When monoclinic Mg₆Ga₃SiGe₂ [C2, monoclinic] is calculated with WC (remark: doubtful: it includes the strain energy of another functional's geometry), the energy of mixing from Mg2GaSi and Mg2GaGe in the Amm2 structure is 0.221 meV/atom.